DFT results

| compound | symmetry | case | method | remark | result |
|---|---|---|---|---|---|
| Cl at the Ir(111)/β-Si3N4(0001) coincidence interface | - | one solute atom per 1.60 nm², matched at 25:3 surface cells, rotated by 30°, Si3N4 strained by 3.2% and 3.2% | PBEsol | the same calculation in r2SCAN missed its lab check; an idealized interface, with no sites tried inside the Si3N4; includes a transfer of charge that parted faces wouldn't have | solute-induced change in the work of separation per solute atom in the Rice-Wang model, solute on the Si3N4 side after fracture (negative = embrittling) -1.90 eV |
| Si | - | Vac_Si–O_i complex, net spin 1 μB at charge +1 and 0 μB at charge 0 | DD-r²SCAN | a lower electronic state was found; such barriers missed their lab check, and real ones can be far lower | classical h⁺ capture barrier (CCD curve crossing, q_initial = 0) 0.08 eV |
| monoclinic HfO2 | P21/c | Ir on Hf's site | DD-RSH-CAM | - | minimum Ir–O interatomic distance in charge state 0 1.93 Å; off-centre displacement of the Ir atom at charge 0 0.22 Å; minimum Ir–O interatomic distance in charge state -1 1.99 Å; off-centre displacement of the Ir atom at charge -1 0.29 Å; minimum Ir–O interatomic distance in charge state -3 1.99 Å; off-centre displacement of the Ir atom at charge -3 0.94 Å |
| AlH2(CH3)/Al3Ti(110) (Al-terminated) | - | - | detailed balance with unit sticking on rev-vdW-DF2 | this method missed its lab check on binding energies | desorption rate constant at 200 °C, log10(k/s⁻¹) -2.5; desorption rate constant at 300 °C, log10(k/s⁻¹) 0.9; desorption rate constant at 400 °C, log10(k/s⁻¹) 3.3 |
| Hf(NEtMe)4 adsorbed on a free monolayer of MoS2, with one top S in 16 missing | - | coverage 0.72 per nm², intact | r²SCAN+rVV10 | the gap nearly closes, so it's sensitive to the cell and method | adsorbate charge state from Bader charge analysis (net charge, electron gain negative) 0.09 e; shift in the local vacuum level above the surface upon adsorption -0.37 eV |
| the gas-phase dissociation ReH2 → ReH + H | - | - | CCSD(T)//ωB97X-D3(BJ) | not checked against measurements; a ground state's spin is unsure | bond cleavage energy at 0 K 2.60 eV |
| W2C | P-31m | H bound to the C vacancy, the lowest of the inequivalent C sites, H next to 6 W | r2SCAN | - | shortest H-W interatomic distance 2.07 Å; off-centre distance of hydrogen from the closest ideal carbon site (vacated) 0.00 Å |
| hydroxyl-covered α-Al2O3(1-102) with terminal OH at 4.1/nm² and bridge-bonded OH at 4.1/nm² | - | band of the O-H stretch of hydrogen-bonded OH bonded to three Al (5 modes per cell), 1.2 nm² cell | PBEsol | not checked against measurements | surface-normal component of the infrared intensity per cell 920 km/mol |
| gaseous GeH2(OSiMe3) | - | name: dihydrido(trimethylsiloxo)germanium | ωB97M-V//ωB97X-D3(BJ) | not checked against measurements | electron affinity E(optimized neutral) − E(optimized anion) 2.00 eV |
| gaseous Al(O2CH)3⁺ | - | doublet, rearranged, cation of: tris(formato)aluminium | ωB97X-D3(BJ) | - | zero-point energy 1.993 eV |
| [In(C6H6NO6)(H2O)3] species in an aqueous medium | - | capped octahedral, singlet, ligand bound by 1 amine N and 3 carboxyl O; ligand, in any protonation state: nitrilotriacetate | ωB97M-V/SMD//B3LYP-D4 with no outer waters | - | In–O(carboxy) WBI 0.36; Wiberg index of the indium–amine nitrogen bond 0.25; In–OH2 Wiberg bond index 0.26 |
| reaction C2H6* → 2 CH3* on Si-terminated hexagonal MoSi2(10-11) | - | - | RPBE//rev-vdW-DF2 | only an estimate, as no saddle converged | TS energy vs. gas-phase reactant 2.58 eV |
| bare TiN(100) | - | diethylzinc adsorbed, 1.16 nm² cell | transition-state theory on optB88-vdW//r²SCAN+rVV10 | not checked against measurements | Arrhenius activation energy for molecular desorption (250 °C) 0.95 eV; log10 of the rate coefficient for molecular desorption in s⁻¹ at 150 °C 6.0; log10 of the rate coefficient for molecular desorption in s⁻¹ at 250 °C 8.1; log10 of the rate coefficient for molecular desorption in s⁻¹ at 350 °C 9.6; log10 of the rate coefficient for molecular desorption in s⁻¹ at 450 °C 10.6 |
| indium gallium oxide (amorphous, 3 In per 1 Ga) | - | O atom (neighbours In at 2.04 Å (which has 6 O), In at 2.09 Å (5 O), In at 2.13 Å (6 O); 3.0 Å from the defect) at an O vacancy (charge +1; the missing O was bonded to 1 In and 2 Ga; nearest metals Ga at 1.7 Å, Ga at 2.2 Å, In at 2.2 Å, In at 3.2 Å and Ga at 3.2 Å) | LAK on r²SCAN geometries | not checked against measurements; a learned potential made the glass; this form is never the stable one in HSE06 | ¹⁷O isotropic hyperfine coupling constant -30.6 MHz; smallest-magnitude ¹⁷O A-tensor principal component -21.6 MHz; intermediate-magnitude principal value of the ¹⁷O hyperfine tensor -21.9 MHz; largest-magnitude ¹⁷O A-tensor principal component -48.4 MHz |
| SiO2 (amorphous, OH surface density 4.1/nm²) | - | etch step (*O)2Si(OH)2 + HCOOH(g) → (*O)Si(OCHO)(OH)2 + *OH (HCOOH breaking the Si-O back bond; once the site has reacted with 1 H2O), at the Si that starts bonded to O at 1.61, O at 1.63, O at 1.63 and O at 1.63 Å, whose 1.63 Å bond breaks, 1.45 nm² cell | r²SCAN+rVV10 | not checked against measurements; one patch of a glass that a learned potential made; one site of one small amorphous model; the surface is metastable, as it has a lower form | energy change on adsorption of the intact reactant (negative if bound) -0.89 eV; energy change on forming the product from the separated reactants -0.03 eV; reaction energy from separated reactants to product at the most favorable site found -0.22 eV |
| an intermediate of the gas-phase ligand exchange AlCl3 + Al(N(CH3)2)3 → Al(N(CH3)2)Cl2 + Al(N(CH3)2)2Cl | - | singlet, with both the old and the new bonds | r²SCAN-D4//ωB97X-D3(BJ) | not checked against measurements | ΔH(298 K) relative to separated reactants -204.1 kJ mol⁻¹ |
| rutile SnO2 | P4_2/mnm | Mo_Sn defect, charge +2, no free-carrier scattering, 1e20 defects/cm³, averaged over directions | HSE06 (partly with r²SCAN force constants) + T-matrix and Boltzmann transport | the same calculation in r2SCAN missed its lab check on dopants that give free carriers; the defect's scattering is probably a little low; the change in the bonds probably reaches beyond the atoms calculated | relative decrease in lattice thermal conductivity κL at room temperature 31 %; extra thermal resistivity at room temperature 9.3 m K/kW |
| CHCHCHC(C)CH* decomposition to CHCHCH* + CHCC* on an Ni-terminated δ-Ni2Si(100) slab with axes labelled so that b < a < c | - | - | rev-vdW-DF2 | not checked against measurements | ΔE_rxn (species adsorbed separately) 0.38 eV |
| boron–scandium pair on the aluminum sublattice at the 180-degree (21-30) domain wall in wurtzite-type AlN | - | an IDB* with a kink every 2½ cells, whose step moves those kinks, charge 0, defect at (0.333, 0.667, 0) and (-0.333, 0.333, -0.5) of the non-polar parent's cell, one defect per 82 Å² of wall | LDA on r²SCAN+rVV10 geometries | not checked against measurements | binding energy between defect and domain wall, Eb > 0 for attraction 0.153 eV; absolute value of the defect energy difference between the two domains 0.088 eV |
| amorphous In-Ga-Zn-O (In:Ga:Zn = 1:1:2) | - | In atom (with a share of the trapped electrons; neighbours O at 2.14, 2.20, 2.31 and 2.34 Å; nearest metal Zn at 2.75 Å; 1.69 Å from the defect) at an O vacancy holding one H (charge -1; as H on metal; the missing O was bonded to 2 In and 2 Zn; nearest metals In at 1.7 Å, Zn at 1.9 Å, Zn at 2.0 Å, Zn at 2.6 Å and Zn at 3.3 Å) | r²SCAN ΔSCF | not checked against measurements; a learned potential made the glass; it may ionize in a larger cell; metals trap two of the electrons, and in HSE06 such forms are almost never as stable as charge +1; includes a lasting rearrangement of the glass; without the cell's charged background, about 0.2 eV higher per unit of positive charge | In 3d binding energy relative to the average for indium in the defect-free film -0.21 eV |
| amorphous In-Ga-Zn-O (In:Ga:Zn = 2:1:2) | - | Zn atom (bonded to 4 O; to 3 O without the defect; 2.54 Å from the defect) at interstitial H (charge -1; as a hydroxyl; nearest metals Zn at 2.3 Å, In at 2.5 Å, Zn at 2.5 Å, In at 2.6 Å and Ga at 2.7 Å) | r2SCAN | such values missed their lab check; a learned potential made the glass; it may ionize in a larger cell; metals trap two of the electrons, and in HSE06 such forms are almost never as stable as charge +1; includes a lasting rearrangement of the glass | ⁶⁷Zn quadrupole coupling C_Q (eQV_zz/h) 19.6 MHz; ηQ 0.23 |
| α-AlF3(01-12) at its sixfold site | - | ligand transfer F* + BCl3 → Cl* + BFCl2, which hands Cl to a top Al atom (originally bonded to 6 F; already with 2 Cl in place of as many F), 1.92 nm² cell | r²SCAN+rVV10 | the product has a lower form | d_Cl-Al (new bond, product) 2.10 Å |
| hydrogen-terminated Si(001)-2×1 surface | - | reaction PH3(g) + H* → PH2* + H2(g) (exchange with a surface group; the two bonds swap partners) at a surface Ge atom next to Ge, 2.36 nm² cell | r²SCAN+rVV10 | - | formed P-Ge bond length in the final state (FS) 2.33 Å |
| Σ17 (223)/[1-10] symmetrical tilt grain boundary in fcc aluminum | - | - | r2SCAN | this method missed its lab check | grain boundary energy per unit area 0.526 J m-2; excess volume per unit area 0.35 Å |